With HSE06 with spin–orbit coupling, we obtain for In0.25Ga0.75N/Al0.125Ga0.875N on Cd0.0625Zn0.9375O(0001) (remark: this method failed a lab check: barrier for holes) a valence band lineup (In0.25Ga0.75N measured from Al0.125Ga0.875N) of 0.188 eV.
With a dielectric-dependent hybrid with spin–orbit coupling, we obtain for the junction between β-Al0.5In0.25Ga1.25O3 and β-In0.25Al0.75GaO3, pseudomorphic on β-Al0.5In0.25Ga1.25O3(−201) (remark: this method failed a lab check: barrier for holes) a valence band lineup (β-Al0.5In0.25Ga1.25O3 measured from β-In0.25Al0.75GaO3) of 0.0981 eV.
Calculations on the junction between Ge and Mg0.375Cd0.625S, pseudomorphic on GaAs(110) with HSE06 with spin–orbit coupling yield a valence band lineup (Ge measured from Mg0.375Cd0.625S) of 2.26 eV, a calculated bandgap of Ge of 0.711 eV and a calculated bandgap of Mg0.375Cd0.625S of 2.81 eV.
With a dielectric-dependent hybrid with spin–orbit coupling, we obtain for β-Ga2O3/β-Al0.75In0.25GaO3 on β-Al0.75In0.25GaO3(010) (remark: this method failed a lab check: barrier for holes) a valence band lineup (β-Ga2O3 measured from β-Al0.75In0.25GaO3) of -0.0204 eV.
With a dielectric-dependent hybrid with spin–orbit coupling, we obtain for the junction between β-In0.5Al0.5GaO3 and β-Ga1.75Al0.25O3, pseudomorphic on β-Ga1.75Al0.25O3(010) (remark: this method failed a lab check: barrier for holes) a valence band lineup (β-In0.5Al0.5GaO3 measured from β-Ga1.75Al0.25O3) of 0.227 eV.
With HSE06 with spin–orbit coupling, we obtain for the junction between Ga0.25Al0.75N and In0.0625Al0.25Ga0.6875N, pseudomorphic on GaN(0001) (remark: this method failed a lab check: barrier for holes) a valence band lineup (Ga0.25Al0.75N measured from In0.0625Al0.25Ga0.6875N) of -0.267 eV.
With HSE06 with spin–orbit coupling, we obtain for the junction between Ga0.875Al0.125N and Ga0.4375Al0.5625N, pseudomorphic on Al0.6875Ga0.3125N(0001) (remark: this method failed a lab check: barrier for holes) a valence band lineup (Ga0.875Al0.125N measured from Ga0.4375Al0.5625N) of 0.400 eV.
Calculations on the junction between InP and ZnTe, pseudomorphic on InAs0.5P0.5(110) with HSE06 with spin–orbit coupling yield a valence band lineup (InP measured from ZnTe) of -0.369 eV, a calculated bandgap of InP of 1.13 eV and a calculated bandgap of ZnTe of 2.02 eV.
With a dielectric-dependent hybrid with spin–orbit coupling, we obtain for the junction between Ba0.5Sr0.5Sn0.25Ge0.75O3 and Ba0.5Pb0.5Sn0.25Ti0.75O3, pseudomorphic on Ba0.5Sr0.5Sn0.25Ge0.75O3(001) a valence band lineup (Ba0.5Sr0.5Sn0.25Ge0.75O3 measured from Ba0.5Pb0.5Sn0.25Ti0.75O3) of -0.540 eV, a calculated bandgap of Ba0.5Sr0.5Sn0.25Ge0.75O3 of 2.25 eV and a calculated bandgap of Ba0.5Pb0.5Sn0.25Ti0.75O3 of 2.94 eV.
With HSE06 with spin–orbit coupling, we obtain for the junction between Si0.65625Ge0.21875Sn0.125 and Ge, pseudomorphic on Ge(001) a valence band lineup (Si0.65625Ge0.21875Sn0.125 measured from Ge) of -0.318 eV, a calculated bandgap of Si0.65625Ge0.21875Sn0.125 of 0.724 eV and a calculated bandgap of Ge of 0.716 eV.
With a dielectric-dependent hybrid with spin–orbit coupling, we obtain for the junction between K0.5Na0.5Ta0.75Nb0.25O3 and AgTaO3, pseudomorphic on SrTiO3(001) a valence band lineup (K0.5Na0.5Ta0.75Nb0.25O3 measured from AgTaO3) of -0.739 eV, a calculated bandgap of K0.5Na0.5Ta0.75Nb0.25O3 of 3.71 eV and a calculated bandgap of AgTaO3 of 3.28 eV.
Calculations on GaN/In0.0625Al0.25Ga0.6875N on GaN(10−10) with HSE06 with spin–orbit coupling (remark: this method failed a lab check: barrier for holes) yield a valence band lineup (GaN measured from In0.0625Al0.25Ga0.6875N) of 0.140 eV.
With a dielectric-dependent hybrid with spin–orbit coupling, we obtain for NaTa0.25Nb0.75O3/SrTi0.75Ge0.25O3 on KTa0.5Nb0.5O3(001) a valence band lineup (NaTa0.25Nb0.75O3 measured from SrTi0.75Ge0.25O3) of -0.181 eV, a calculated bandgap of NaTa0.25Nb0.75O3 of 3.22 eV and a calculated bandgap of SrTi0.75Ge0.25O3 of 3.46 eV.
With a dielectric-dependent hybrid with spin–orbit coupling, we obtain for the junction between SrTiO3 and PbSnO3, pseudomorphic on BaTiO3(001) a valence band lineup (SrTiO3 measured from PbSnO3) of -0.192 eV, a calculated bandgap of SrTiO3 of 3.37 eV and a calculated bandgap of PbSnO3 of 3.18 eV.
With a dielectric-dependent hybrid with spin–orbit coupling, we obtain for the junction between β-In0.25Al0.75GaO3 and β-In0.5Al0.5GaO3, pseudomorphic on β-AlIn0.5Ga0.5O3(−201) (remark: this method failed a lab check: barrier for holes) a valence band lineup (β-In0.25Al0.75GaO3 measured from β-In0.5Al0.5GaO3) of -0.296 eV.
Calculations on Cd0.25Zn0.75O/Cd0.0625Zn0.9375O on ZnO(0001) with HSE06 with spin–orbit coupling (remark: this method failed a lab check: barrier for holes) yield a valence band lineup (Cd0.25Zn0.75O measured from Cd0.0625Zn0.9375O) of 0.0302 eV.
Calculations on the junction between β-Ga1.25Al0.75O3 and β-Ga0.75Al1.25O3, pseudomorphic on β-Ga1.25Al0.75O3(001) with a dielectric-dependent hybrid with spin–orbit coupling (remark: this method failed a lab check: barrier for holes) yield a valence band lineup (β-Ga1.25Al0.75O3 measured from β-Ga0.75Al1.25O3) of 0.152 eV.
With HSE06 with spin–orbit coupling, we obtain for the junction between Al0.875In0.125N and GaN, pseudomorphic on GaN(10−10) (remark: this method failed a lab check: barrier for holes) a valence band lineup (Al0.875In0.125N measured from GaN) of -0.403 eV.
Calculations on SrTiO3/SrGeO3 on LSAT(001) with a dielectric-dependent hybrid with spin–orbit coupling yield a valence band lineup (SrTiO3 measured from SrGeO3) of 0.110 eV, a calculated bandgap of SrTiO3 of 3.53 eV and a calculated bandgap of SrGeO3 of 2.34 eV.
With HSE06 with spin–orbit coupling, we obtain for the junction between InAs and Cd0.625Hg0.375Se, pseudomorphic on InAs(110) a valence band lineup (InAs measured from Cd0.625Hg0.375Se) of 0.447 eV, a calculated bandgap of InAs of 0.300 eV and a calculated bandgap of Cd0.625Hg0.375Se of 0.700 eV.
With a dielectric-dependent hybrid with spin–orbit coupling, we obtain for the junction between β-Al1.5In0.25Ga0.25O3 and β-Ga1.25Al0.75O3, pseudomorphic on β-Al1.5In0.25Ga0.25O3(−201) (remark: this method failed a lab check: barrier for holes) a valence band lineup (β-Al1.5In0.25Ga0.25O3 measured from β-Ga1.25Al0.75O3) of -0.0125 eV.
Calculations on the junction between SrTiO3 and PbTi0.5Sn0.5O3, pseudomorphic on SrTiO3(001) with a dielectric-dependent hybrid with spin–orbit coupling yield a valence band lineup (SrTiO3 measured from PbTi0.5Sn0.5O3) of -0.685 eV, a calculated bandgap of SrTiO3 of 3.45 eV and a calculated bandgap of PbTi0.5Sn0.5O3 of 3.08 eV.
Calculations on GaAs0.625Sb0.375/Cd0.5Mg0.5S0.3125Se0.6875 on Hg0.1875Cd0.8125S(110) with HSE06 with spin–orbit coupling yield a valence band lineup (GaAs0.625Sb0.375 measured from Cd0.5Mg0.5S0.3125Se0.6875) of 1.73 eV, a calculated bandgap of GaAs0.625Sb0.375 of 0.630 eV and a calculated bandgap of Cd0.5Mg0.5S0.3125Se0.6875 of 2.49 eV.
Calculations on the junction between β-Ga1.25Al0.75O3 and β-AlGaO3, pseudomorphic on β-AlGaO3(010) with a dielectric-dependent hybrid with spin–orbit coupling (remark: this method failed a lab check: barrier for holes) yield a valence band lineup (β-Ga1.25Al0.75O3 measured from β-AlGaO3) of 0.0223 eV.